DFT results

Ru6CoAl (space group Pm-3)
functional: PBEsol
density of states within about 0.2 eV of the Fermi energy: 1.414 states/eV per atom
DOS spin polarization near E<sub>F</sub>: -1.61 %
largest on-site spin moment: 1.472 μ_B

Y2W (space group I4/mmm), at 8 GPa
functional: HSE03
volume: 23.4 Å3/atom

Pt<sub>2</sub>ZrS<sub>3</sub>Te<sub>3</sub> (space group P3m1), keeping the Hf<sub>2</sub>ZrS<sub>3</sub>Te<sub>3</sub> lattice
functional: SCAN
calculated E<sub>g</sub>: 0.00 eV

FeNi<sub>7</sub> (space group P-6m2)
functional: BEEF-vdW
net magnetization: 0.86 μB per atom

GaAl<sub>2</sub>Bi<sub>3</sub> (space group P3m1)
functional: WC
volume: 32.5 Å3/atom

MgTi<sub>2</sub>C (space group R-3m), shear strain of +1.8% between the [11-20] and [0001] directions
functional: SevenNet-0 (machine-learned potential)
strain energy E<sub>s</sub>: 0.365 meV/atom
shear stress component: 0.421 GPa

Mn<sub>2</sub>Cl<sub>2</sub>BrI (space group R3m), uniaxial strain ε = -0.5% along [0001]
functional: HSE06
calculated E<sub>g</sub>: 2.91 eV

V2TaC2 (space group C2/c)
functional: r2SCAN
calculated E<sub>g</sub>: 0.00 eV

PtCo<sub>3</sub>Ni (space group R3m), uniaxial strain ε = -1.5% along [010]
functional: HSEsol
volume: 12.4 Å3/atom

C<sub>6</sub>H<sub>5</sub>FN<sub>2</sub> (space group P-1), at 4 GPa
functional: rVV10
remark: doubtful
conduction-band effective mass: 4.94 m0

BaBi<sub>2</sub>Al<sub>2</sub>O<sub>7</sub> (space group R32)
functional: PBEsol
remark: doubtful
m<sub>h</sub>* (harmonic average over directions): 1.634 m0

delafossite AgInO<sub>2</sub> (space group R-3m), (11-20) in-plane biaxial strain of -1%
functional: HSE06
remark: doubtful
m<sub>h</sub>* (harmonic average over directions): 1.110 m0

ScCr<sub>4</sub>C<sub>4</sub> (space group I4/m), uniaxial strain ε = +1% along [110]
functional: PBEsol
calculated E<sub>g</sub>: 0.00 eV

Pt<sub>4</sub>P<sub>2</sub>O<sub>9</sub> (space group Pnma)
functional: r2SCAN
calculated smallest valence-to-conduction band gap at the same k-point: 0.349 eV

SnZn<sub>2</sub>SeTe<sub>2</sub> (space group P3m1)
functional: TASK
m<sub>h</sub>* (harmonic average over directions): 0.368 m0

SrCo<sub>6</sub>As<sub>2</sub> (space group P4/mmm)
functional: PBEsol
density of states within about 0.2 eV of the Fermi energy: 1.045 states/eV per atom
DOS spin polarization near E<sub>F</sub>: -31.05 %
largest on-site spin moment: 1.773 μ_B
magnetocrystalline anisotropy K per atom (K > 0 for an easy axis): -0.068 meV/atom
K<sub>MCA</sub> (> 0 for an easy axis): -0.769 MJ/m³
m<sub>L</sub> (most magnetic element): 0.047 μ_B

Pb3CdSeTe3 (space group Cm), at 2 GPa
functional: HSE06
calculated E<sub>g</sub>: 0.79 eV

ZrS2 (space group R-3m)
functional: r²SCAN+rVV10
crystallographic density D<sub>x</sub>: 3.433 g/cm³
mean distance to the closest neighbouring atom: 2.565 Å
lattice parameter along the a axis: 3.675 Å
cell length c: 19.27 Å
⟨d<sub>NN</sub>⟩ (Zr site, 6-fold coordination): 2.565 Å
experiment: ZrS2 (hexagonal, P-3m1): density = 3.87 g/cm³

Hf<sub>3</sub>Mn<sub>3</sub>Ru<sub>4</sub>Ir<sub>2</sub> (space group P4/mmm)
functional: HSE06
net magnetization: 1.00 μB per atom

Ba<sub>3</sub>ZnSe<sub>4</sub> (space group R-3c), uniaxial strain ε = +0.8% along [0001]
functional: TASK
calculated smallest valence-to-conduction band gap at the same k-point: 3.222 eV

AuBiOS (space group Cmme)
functional: r2SCAN
volume: 18.5 Å3/atom

Ta2Au2C (space group R-3m)
functional: WC
density of states within about 0.2 eV of the Fermi energy: 0.481 states/eV per atom

BePbSn<sub>2</sub>As<sub>4</sub> (space group I-4)
functional: PET-MAD-S 1.6 (machine-learned potential)
bulk modulus K: 48 GPa

PrIrSi (space group P4/nmm)
functional: PBEsol+U
remark: doubtful: the run may have ended in a false, metastable or unconverged electronic or spin state
net magnetization: 0.84 μB per atom